Calculated properties

WCl5 adsorbate on the (101) surface of α-cristobalite SiO2 with a single silanol coverage of 4.9 per nm², undissociated, 0.61 molecules/nm²
functional: r2SCAN+rVV10
E_def(surface): 0.23 eV
adsorbate distortion energy: 0.50 eV
adsorbate-surface interaction energy relative to the deformed fragments: -1.82 eV
dispersion component of the adsorption energy from the nonlocal correlation functional: -0.43 eV
change in zero-point vibrational energy on adsorption: 0.02 eV
maximum adsorbate vibrational wavenumber (harmonic approximation): 399 cm⁻¹